Relaxed structures from a DFT study of N on O's site near the interface of Al2O3 on Al0.25Ga0.75N(0001)

They can include metastable forms and reference structures, such as a clean host or a free molecule. Learned potentials proposed many of the starting structures, and made any amorphous part.

A periodic cell (Al142Ga112H8N151O157, charge +5), relaxed in HSE06:
570
Lattice="11.037 11.47 0 -11.92 11.47 0 -0.3357 -0.4538 23.5157" pbc="T T T"
N -8.447 12.342 0.021
N 3.026 12.368 0.025
N 5.122 14.65 0.033
N -6.375 14.654 0.034
N 2.507 4.001 0.141
N -0.552 4.795 0.129
N -3.662 5.498 0.055
N 0.779 10.092 0.068
N 8.265 13.869 0.147
N 2.067 15.483 0.117
N -4.105 16.967 0.072
N 0.341 21.548 0.06
N 0.345 1.68 0.207
N 4.694 6.299 0.206
N -4.584 8.596 0.175
N 6.899 8.602 0.189
N -7.554 9.322 0.249
N -0.102 13.155 0.205
N -3.215 13.875 0.169
N -0.989 16.266 0.157
N 4.244 17.76 0.2
N 1.717 7.082 0.289
N -1.463 7.846 0.33
N 3.922 9.334 0.27
N -2.387 10.926 0.326
N -5.404 11.635 0.315
N 6.08 11.635 0.326
N 1.272 18.552 0.292
N -1.908 19.317 0.338
N 9.109 10.922 0.353
Al -6.766 12.919 0.731
Al 4.719 12.931 0.732
Ga -9.751 13.646 0.734
Ga 1.723 13.659 0.729
Ga -4.592 15.187 0.7
Ga 6.894 15.193 0.689
Ga -1.018 3.003 0.756
Ga 4.293 4.475 0.779
Ga 1.197 5.259 0.821
Ga -1.934 6.003 0.812
Ga -4.959 6.766 0.773
Ga 6.516 6.776 0.791
Ga -8.928 10.614 0.768
Ga 2.54 10.632 0.772
Ga -0.544 11.338 0.809
Ga -1.457 14.465 0.77
Ga 3.867 15.933 0.766
Ga 0.772 16.729 0.827
Ga -2.372 17.474 0.832
Ga -0.968 22.812 0.822
Al 3.463 7.578 0.864
Ga 0.333 8.351 0.855
Ga -2.836 9.095 0.898
Ga 8.643 9.1 0.919
Al -5.832 9.835 0.857
Al 5.643 9.844 0.873
Al -3.657 12.186 0.886
Al 7.827 12.195 0.892
Al 3.029 19.04 0.855
Ga -0.106 19.817 0.863
N -0.965 2.964 2.709
N 4.311 4.492 2.732
N -4.96 6.793 2.729
N 6.517 6.798 2.746
N 3.396 7.557 2.749
N -5.825 9.885 2.742
N -8.931 10.662 2.723
N 2.548 10.664 2.73
N -0.534 11.362 2.749
N -6.754 12.861 2.668
N 4.73 12.859 2.677
N -9.768 13.636 2.706
N 1.712 13.633 2.699
N -1.407 14.43 2.715
N -4.531 15.196 2.692
N 6.955 15.191 2.685
N 3.877 15.953 2.722
N 2.957 19.024 2.737
N 1.234 5.299 2.769
N -1.872 6.008 2.763
N 0.388 8.3 2.796
N -2.761 9.084 2.812
N 8.718 9.088 2.834
N 5.656 9.887 2.758
N 10.95 11.367 2.761
N -3.686 12.145 2.759
N 7.798 12.15 2.769
N 0.798 16.766 2.771
N -2.317 17.48 2.781
N -0.054 19.772 2.802
Ga 2.544 3.973 3.346
Ga -7.609 9.359 3.343
Al -5.422 11.644 3.332
Al 6.062 11.649 3.343
Al -8.479 12.396 3.333
Al 3.004 12.395 3.337
Ga -0.071 13.153 3.347
Ga -3.19 13.933 3.339
Ga -6.292 14.656 3.315
Ga 5.201 14.657 3.318
Ga 2.117 15.434 3.336
Ga 4.315 17.745 3.347
Ga 0.365 1.697 3.356
Ga -0.534 4.743 3.38
Ga -3.649 5.498 3.353
Ga 4.747 6.282 3.363
Al 1.677 7.04 3.381
Ga -1.415 7.799 3.378
Ga -4.529 8.571 3.398
Ga 6.945 8.578 3.413
Ga 3.866 9.364 3.355
Ga 0.805 10.105 3.395
Ga -2.318 10.879 3.384
Ga 9.164 10.892 3.395
Ga 8.294 13.944 3.354
Ga -0.97 16.206 3.373
Ga -4.099 16.97 3.364
Al 1.246 18.51 3.369
Ga -1.854 19.276 3.388
Ga 0.369 21.583 3.398
N -5.389 11.637 5.234
N 0.331 1.715 5.319
N -2.677 2.465 5.316
N 2.56 3.971 5.303
N -0.533 4.698 5.343
N -3.648 5.53 5.308
N -6.663 6.297 5.308
N 4.811 6.306 5.331
N 1.684 7.024 5.284
N -1.427 7.824 5.332
N -7.621 9.376 5.295
N 3.863 9.375 5.314
N -10.633 10.121 5.347
N 0.845 10.109 5.343
N -2.29 10.822 5.336
N 6.101 11.631 5.251
N -8.499 12.361 5.252
N 2.986 12.352 5.26
N -0.103 13.169 5.305
N -3.125 13.925 5.296
N -6.269 14.672 5.273
N 5.226 14.668 5.281
N 2.133 15.425 5.287
N -0.972 16.158 5.339
N -4.097 17.005 5.334
N 1.25 18.495 5.267
N -4.475 8.549 5.35
N 7.002 8.554 5.372
N 9.192 10.833 5.355
N -1.866 19.303 5.352
Ga 2.119 2.186 5.936
Al -0.956 2.954 5.941
Ga -4.04 3.724 5.911
Ga 4.333 4.492 5.884
Ga -1.856 6.014 5.916
Al -4.923 6.792 5.898
Al 6.542 6.806 5.911
Ga -8.017 7.571 5.898
Ga 3.44 7.575 5.918
Ga 0.361 8.312 5.931
Al -2.726 9.069 5.918
Al 8.745 9.086 5.917
Ga -5.826 9.854 5.9
Ga 5.651 9.861 5.922
Al -8.9 10.626 5.909
Al 2.569 10.616 5.919
Ga -0.514 11.365 5.943
Ga -3.62 12.125 5.901
Ga 7.864 12.146 5.922
Ga -6.729 12.885 5.89
Ga 4.759 12.885 5.893
Ga 1.68 13.646 5.93
Al -1.399 14.394 5.905
Ga -4.495 15.169 5.876
Ga 3.905 15.959 5.882
Ga 0.821 16.704 5.901
Ga -2.286 17.48 5.89
Ga -0.055 19.789 5.908
Ga -0.068 -0.084 5.951
Ga 1.238 5.244 5.951
N 4.307 4.48 7.84
N -4.902 6.788 7.789
N 6.564 6.809 7.834
N -2.692 9.079 7.819
N 8.771 9.097 7.838
N -8.864 10.605 7.815
N 2.605 10.582 7.827
N -1.391 14.326 7.818
N -4.456 15.127 7.833
N 3.871 15.94 7.834
N 2.1 2.223 7.922
N -0.946 2.9 7.858
N -4 3.682 7.869
N 1.29 5.214 7.941
N -1.824 5.994 7.864
N -7.999 7.607 7.861
N 3.466 7.614 7.889
N 0.383 8.293 7.887
N -5.859 9.861 7.852
N 5.633 9.857 7.899
N -11.937 11.41 7.926
N -0.469 11.386 7.905
N -3.608 12.146 7.863
N 7.882 12.162 7.894
N -6.728 12.906 7.851
N 4.767 12.887 7.853
N 1.66 13.678 7.923
N 0.875 16.666 7.876
N -2.244 17.46 7.864
N -0.027 19.768 7.873
Ga -4.048 16.932 8.334
Ga -6.668 6.277 8.388
Ga 4.765 6.276 8.387
Ga -4.481 8.6 8.417
Al -3.142 13.878 8.414
Ga -6.259 14.685 8.429
Ga 5.235 14.681 8.42
Ga -0.916 16.118 8.379
Ga -1.809 19.285 8.394
Al 0.373 1.7 8.513
Al -2.688 2.439 8.457
Al 2.607 3.959 8.483
Ga -0.534 4.71 8.508
Ga -3.598 5.504 8.458
Ga 1.708 7.038 8.511
Ga -1.389 7.775 8.493
Ga 6.999 8.626 8.452
Al -7.58 9.369 8.451
Al 3.896 9.37 8.478
Ga -10.607 10.092 8.488
Ga 0.84 10.07 8.519
Ga -2.257 10.862 8.479
Ga 9.235 10.89 8.487
Ga -5.388 11.643 8.479
Ga 6.108 11.65 8.515
Ga -8.486 12.388 8.5
Ga 3.003 12.364 8.479
Al -0.07 13.117 8.497
Al 2.179 15.42 8.465
Ga 1.304 18.472 8.453
N -2.647 2.441 10.349
N -6.647 6.248 10.312
N 4.83 6.262 10.345
N -3.113 13.901 10.308
N -4.039 16.944 10.309
N 2.713 3.976 10.411
N -3.619 5.507 10.415
N -1.371 7.741 10.446
N -4.497 8.681 10.355
N -7.581 9.409 10.358
N 3.922 9.41 10.391
N -2.234 10.869 10.436
N -5.427 11.666 10.445
N -6.25 14.739 10.388
N 5.219 14.698 10.363
N 2.25 15.434 10.418
N -0.944 16.079 10.355
N -1.773 19.239 10.378
N 0.362 1.701 10.47
N -0.548 4.69 10.493
N 1.763 7.017 10.508
N 7.009 8.654 10.545
N -10.554 10.025 10.478
N 0.893 10.019 10.491
N 9.284 10.852 10.453
N 6.095 11.639 10.494
N 2.997 12.325 10.454
N -8.503 12.368 10.485
N -0.082 13.11 10.453
N 1.335 18.411 10.453
Ga -2.24 17.428 10.667
Ga -5.32 18.273 10.708
Ga -4.021 3.69 10.916
Ga 1.284 5.189 10.911
Ga -4.914 6.849 10.938
Ga -7.898 7.581 10.923
Ga -4.448 15.134 10.893
Al 4.017 16.001 10.943
Ga 0.824 16.614 10.936
Al -0.976 2.929 11.049
Ga 3.554 7.605 10.956
Ga -2.69 9.085 10.98
Al -5.831 9.894 10.96
Ga 4.746 12.95 11.005
Ga -6.745 12.976 11.016
Ga 1.708 13.644 10.967
Al -1.425 14.33 10.953
Al -7.482 16.01 10.999
Ga 0.027 19.674 10.958
Ga -3.045 20.553 11.01
Ga 2.135 2.231 11.07
Ga 0.378 8.237 11.14
Al 5.618 9.918 11.08
Al -8.851 10.611 11.12
Al 2.584 10.585 11.097
Ga -11.889 11.335 11.063
Ga -3.61 12.119 11.052
Ga 7.909 12.147 11.075
Ga -1.898 5.998 11.167
Ga -0.469 11.251 11.15
H 8.013 12.104 12.621
H -3.653 12.197 12.593
O -4.814 7.335 12.705
O -7.465 7.508 12.708
O 4.116 7.537 12.749
O -6.045 9.929 12.714
O 6.95 14.753 12.746
O 4.427 16.174 12.706
O -2.467 17.285 12.652
O 1.249 4.974 12.751
O -2.364 8.949 12.803
O 5.334 9.975 12.847
O -7.086 13.591 12.849
O -1.475 14.305 12.781
O -4.436 15.018 12.797
O -7.087 16.286 12.78
O 0.402 16.395 12.828
O -4.361 18.265 12.827
O -1.034 2.945 12.882
O 2.588 10.777 12.889
O -11.48 10.917 12.896
O -8.778 10.872 12.928
O 4.382 13.391 12.855
O 1.533 13.822 12.917
O -2.398 20.511 12.88
O 1.917 2.39 13.022
O -2.434 6.103 13.002
O 0.28 7.863 13.048
O -0.237 10.724 12.97
O 0.061 19.282 12.976
N -3.471 17.567 13.309
Al -3.27 7.642 13.543
Al 0.126 14.74 13.515
Al 5.317 14.798 13.608
Al -6.127 14.923 13.645
Al -0.677 20.776 13.569
Al 0.519 3.576 13.696
Al -6.059 8.324 13.673
Al 3.8 17.524 13.681
Al -2.676 2.818 13.773
Al 4.07 6.096 13.783
Al 0.865 6.364 13.794
Al -7.207 10.725 13.802
Al -3.019 14.439 13.799
Al 0.595 17.808 13.841
Al 5.149 8.512 13.906
Al -0.887 9.175 13.936
Al 4.089 10.917 13.935
Al 2.962 13.597 13.941
Al -8.506 13.704 13.974
Al 1.142 11.113 14.137
Al -10.261 11.422 14.205
Al -3.292 20.234 14.303
O 2.228 17.551 14.45
O -0.344 5.302 14.555
O 2.497 6.254 14.628
O -3.155 12.864 14.632
O -4.46 8.6 14.718
O 8.209 12.739 14.709
Al -2.127 5.699 14.78
O 5.23 6.898 14.836
O -7.199 9.317 14.848
O -6.383 11.947 14.798
O 3.733 14.948 14.811
O -6.272 6.822 14.874
O 6.924 8.751 14.874
O 2.735 12.104 14.933
O -7.664 15.023 14.913
O -2.281 15.697 14.912
O -1.843 7.61 14.974
O 4.115 9.446 14.99
O 5.14 11.916 14.959
O -8.858 12.305 15.043
O 0.062 12.297 15.02
O 0.318 21.214 15.035
O 0.322 0.752 15.149
O -2.441 3.953 15.056
O 0.724 9.653 15.114
O -1.989 10.229 15.081
O 6.263 14.43 15.108
O -5.027 14.493 15.091
O -2.462 18.927 15.149
Al -1.697 11.933 15.205
O 9.115 10.145 15.339
O 0.261 14.818 15.253
Al -3.021 17.242 15.266
O 0.849 3.322 15.43
Al 9.616 11.883 15.403
Al -4.824 12.562 15.397
O -3.926 5.888 15.517
Al 6.576 12.681 15.587
O 0.094 17.525 15.595
Al -3.447 9.575 15.815
Al -4.929 7.285 16
O -4.622 17.148 15.955
Al 6.441 7.269 16.108
Al -0.823 16.012 16.1
Al -3.994 4.203 16.18
Al 1.834 17.774 16.158
Al -0.145 4.746 16.321
Al 2.313 6.419 16.406
Al 7.72 9.717 16.387
O -4.217 11.049 16.352
Al -7.423 12.263 16.363
Al 4.053 12.306 16.433
Al -7.501 9.007 16.526
Al 0.129 13.397 16.546
Al 3.836 15.368 16.549
Al 0.49 1.931 16.616
Al -4.817 15.432 16.58
O 1.931 19.516 16.587
O 0.683 6.212 16.744
Al 3.923 9.134 16.703
O 7.123 11.235 16.711
O -1.58 12.776 16.73
Al -7.766 15.321 16.677
Al 0.501 20.655 16.723
O -1.74 5.701 16.804
O 2.456 8.149 16.759
Al 0.92 9.144 16.779
O -1.24 1.252 16.908
Al -1.836 7.482 16.893
O -2.14 17.211 16.915
O -3.496 8.204 16.952
O -5.729 12.896 16.984
O 7.872 8.118 17.079
O 3.237 13.793 17.113
Al -2.327 18.994 17.08
O -6.204 7.953 17.181
O 5.232 7.995 17.247
O -7.557 10.669 17.248
O 5.605 13.028 17.158
O -8.152 13.709 17.22
O 5.406 15.955 17.194
O 2.619 16.595 17.172
O 3.168 5.176 17.296
O -0.73 8.823 17.302
O -1.135 20.264 17.308
O 3.936 10.765 17.391
O -0.631 14.927 17.493
O -6.241 15.773 17.481
O -0.251 3.428 17.554
O -3.416 15.161 17.613
O -3.037 3.748 17.665
Al -4.777 11.77 17.894
Al -2.306 13.82 17.926
Al -1.899 2.462 18.014
O -10.477 12.79 18.028
O 1.018 12.808 17.997
Al 6.553 12.063 18.198
O -9.967 9.82 18.306
O 1.513 9.846 18.355
Al -2.444 5.294 18.56
O -3.444 12.583 18.602
Al -2.891 16.688 18.627
O -1.801 7.139 18.845
O 7.987 12.736 18.815
Al 2.794 13.749 18.839
Al -6.455 7.586 18.902
Al -8.678 13.704 18.922
O -2.252 18.645 18.912
Al 4.997 7.626 19.006
Al -1.259 9.235 18.982
O -5.619 10.736 19.046
Al 5.389 16.037 19.029
Al -1.682 20.724 19.047
O 8.597 10.037 19.053
Al -10.435 11.389 19.119
Al 1.027 11.414 19.121
O 2.073 3.62 19.201
O -7.807 8.727 19.156
O 3.679 8.79 19.228
O -2.854 10.051 19.203
Al -7.434 10.564 19.197
O 5.832 10.836 19.228
O -0.684 10.948 19.191
O 1.616 15.098 19.194
Al 2.4 16.731 19.203
O 4.112 17.395 19.207
O 1.101 18.043 19.153
O -1.125 22.408 19.237
Al 2.831 5.268 19.282
O 4.553 5.965 19.343
O 1.607 6.598 19.335
Al 4.022 10.631 19.306
Al -0.199 14.87 19.329
Al -6.159 16.03 19.313
Al 0.253 3.414 19.356
O -1.393 13.563 19.447
O -1.305 16.352 19.443
O -0.916 2.105 19.512
O -0.874 4.878 19.467
Al 1.875 8.406 19.523
O -8.568 11.968 19.47
O 2.888 12.046 19.504
O 4.312 14.666 19.507
Al 1.451 19.845 19.481
O -4.012 5.149 19.558
Al -2.12 11.874 19.578
Al 9.39 11.939 19.586
O -4.432 16.569 19.572
Al -0.25 6.603 19.709
Al -4.426 9.628 19.721
O -7.204 14.618 19.661
Al -0.695 18.067 19.748
O -5.049 8.04 19.781
O 6.443 8.097 19.801
Al 7.061 9.696 19.76
O 0.063 8.455 19.952
O -0.349 19.909 19.958
O -10.359 11.081 21.019
O 1.087 11.144 21.032
O 2.518 16.581 21.136
O 0.513 3.582 21.221
O 2.988 5.054 21.193
O -7.537 10.494 21.163
O 3.908 10.549 21.215
O -5.227 13.51 21.241
O 6.236 13.476 21.198
O 0.064 15.038 21.204
O -9.451 8.533 21.304
O 2.003 8.6 21.336
O -2.675 12.015 21.288
O 8.827 11.995 21.3
O -8.615 13.641 21.438
O 2.921 13.717 21.429
Al 4.754 14.334 21.439
O -6.166 16.186 21.364
O 5.287 16.164 21.395
O -2.586 3.782 21.464
Al -3.939 5.058 21.508
O -0.722 6.297 21.457
O -4.295 9.69 21.485
O 7.24 9.694 21.51
Al -6.751 14.281 21.498
O -3.003 15.254 21.484
O -1.167 17.752 21.472
O -3.509 6.856 21.588
O -6.698 7.552 21.567
O 4.777 7.588 21.58
O -1.506 9.207 21.619
Al 0.427 9.533 21.643
Al -8.78 11.812 21.569
Al 2.676 11.881 21.579
Al -4.354 16.521 21.571
O -3.954 18.321 21.594
O -1.945 20.663 21.58
Al 0.021 20.963 21.642
Al -0.933 4.48 21.745
Al -4.898 8.001 21.748
Al 2.19 3.563 21.786
Al 6.588 8.02 21.765
Al -3.616 13.521 21.8
Al 7.852 13.521 21.769
Al 1.76 15.07 21.754
Al -1.356 15.931 21.792
Al 4.411 5.842 21.863
Al -7.846 8.901 21.907
Al 3.61 8.939 21.932
Al 3.968 17.29 21.856
Al -1.903 7.47 22.025
Al -2.779 10.403 22.026
Al -2.351 18.937 22.037
Al 8.741 10.411 22.063
H 0.003 1.201 22.704
H -0.443 12.675 22.702
H 1.354 6.648 22.786
H -5.704 11.154 22.808
H 5.777 11.165 22.818
H 0.917 18.118 22.789
